crystal, symmetry, functional, net magnetization [μ_B/atom]
Li2Ca5Hf10N16, R-3m, r2SCAN+rVV10, 0.00
PdAs2O6, P-31m, DFT (r2SCAN), 0.00
LiBF4, I-42m, DFT (r2SCAN), 0.00
PbAl2S4, I422, r2SCAN+rVV10, 0.00